TaNb2Si6 [I212121] (ordered I212121 structure with 33% unlike-atom pairs) was studied in r2SCAN+rVV10, where its formation energy from the elements equals -0.54 eV per atom.
Within HSE06 hybrid DFT, CaCuZnGe2 [I-4m2] is found to have a formation energy from the elements of -0.39 eV per atom.
HfTiGe2O8 [Imm2] (+1.5% biaxial strain in (001), no Poisson relaxation) was studied in HSE06 hybrid DFT, where its theoretical bandgap equals 3.37 eV.
Within r2SCAN meta-GGA, BaPd3Ni2 [P6/mmm] is found to have a formation energy from the elements of -0.18 eV per atom.
Within GGA-PBEsol, Mg4CuGa [I422] is found to have a DOS near E_F (about ±0.2 eV) of 0.378 states/eV per atom.
CrMnSb2O8 [Cmmm] ([010], [100] shear strain component = +0.75%) was studied in r2SCAN meta-GGA, where its average nearest-neighbor distance equals 1.974 Å, its shortest center-to-vertex distance in the Sb coordination polyhedron equals 1.973 Å and its maximum distance from Sb to its first-shell neighbors equals 2.016 Å.
Within DFT-LDA, Sc2Ag2Cu2InGa [P-4m2] is found to have a formation energy from the elements of -0.35 eV per atom.
Within PET-OMat-S+D3(BJ) (machine-learned potential), zinc gallium sulfide [P-3m1] is found to have a formation energy from the elements of -0.69 eV per atom.
Within GGA-PBEsol, BaSrCuO2F2 [Cmcm] is found to have a Debye temperature (elastic) of 369.8 K.
Measurements on VPt3 (phase not stated) at ambient pressure find an ordered moment of 1 μB (for V, 1.7 K, atomically ordered). L12 VPt3 (3 GPa) was studied in DFT-LDA, where its DOS near E_F (about ±0.2 eV) equals 1.069 states/eV per atom, its electron spin polarization in an energy window around E_F equals 74.44 % and its maximum atom-resolved spin moment equals 1.254 μ_B.
Within HSE06+BSE, Mg2BiSbO6 [R-3] is found to have an optical transition energy (median) of 6.516 eV.
gamma-MoNi3 (under biaxial strain of -2.4% in the (010) plane) was studied in HSE06 hybrid DFT, where its theoretical bandgap equals 0.00 eV.
Within GGA-PBEsol, Cd2PbO4 [Pbam] is found to have a Debye temperature (elastic) of 297.6 K.
Within GGA-PBEsol, C22H25Br2NO2S2Sn [P-1] is found to have a theoretical smallest valence-to-conduction band gap at the same k-point of 1.647 eV.
CrMo2O8 [P-3m1] was studied in PBEsol+DMFT, where its maximum dynamically screened moment of a d shell in the paramagnetic state equals 1.896 μ_B and its maximum short-time (τ = 0) d-shell moment equals 2.285 μ_B.
Fe5Si [P-3m1] (under biaxial strain of +0.5% in the (0001) plane) was studied in GGA-PBEsol, where its a-axis lattice constant equals 3.945 Å, its c equals 4.796 Å, its crystallographic density D_x equals 7.894 g/cm3, its average nearest-neighbor distance equals 2.397 Å, its shortest center-to-vertex distance in the Fe coordination polyhedron equals 2.397 Å and its maximum distance from Fe to its first-shell neighbors equals 2.416 Å.
Within GGA-PBEsol, Cr4Cd2CAs [P-3m1] (remark: not the ground state; doubtful) is found to have an elastic stiffness coefficient c33 of 290.9 GPa, an elastic stiffness coefficient c44 of 79.67 GPa, a Poisson's ratio (Hill) of 0.272, a longitudinal wave velocity of the polycrystalline aggregate of 5.870 km s⁻¹, a transverse elastic wave velocity in the polycrystal of 3.287 km s⁻¹ and a Debye temperature (elastic) of 460.8 K.
Within GGA-PBEsol, Fe7Al [I4/mmm] (+3.6% biaxial strain in the (001) plane) is found to have a strain energy of 14.12 meV atom⁻¹ and a mean in-plane stress (negative in compression) of 5.577 GPa.
Within RPA@r2SCAN, TiZrBi [P4/nmm] (remark: doubtful: it includes the strain energy of another functional's geometry) is found to have a formation energy from the elements of -0.25 eV per atom.
Within r2SCAN meta-GGA, Hf2ZrVN4 [Pmmm] (in the unit cell of Hf2ZrTiN4) is found to have a DOS near E_F (about ±0.2 eV) of 0.281 states/eV per atom, an electron spin polarization in an energy window around E_F of -0.64 %, a Voigt–Reuss–Hill shear modulus of 166.7 GPa, a Young's modulus (Voigt–Reuss–Hill average) of 412.5 GPa, a maximum atom-resolved spin moment of 1.949 μ_B and a Poisson's ratio (Hill) of 0.237.
Fe2CoNi9 [P4/mmm] was studied in r2SCAN meta-GGA, where its DOS near E_F (about ±0.4 eV) equals 0.783 states/eV per atom, its electron spin polarization in an energy window around E_F equals -65.04 % and its maximum atom-resolved spin moment equals 3.117 μ_B.
Within HSE06 hybrid DFT, Sr2Bi2O2Se3 [C2/m] is found to have an a-axis lattice constant of 13.60 Å, a unit cell dimension b of 4.093 Å, a c of 9.623 Å, a crystallographic density D_x of 6.413 g/cm3, an average nearest-neighbor distance of 2.444 Å and a lattice angle β of the conventional cell of 123.5 deg.
Y2GaAlN4 [C2/m] (+0.5% [010] uniaxial strain) was studied in MS2, where its theoretical smallest valence-to-conduction band gap at the same k-point equals 1.933 eV.
Li2CrBr4 [C2/m] (under biaxial strain of +1.6% in the (010) plane) was studied in HSE06 hybrid DFT, where its magnetic moment per atom equals 0.00 μB per atom.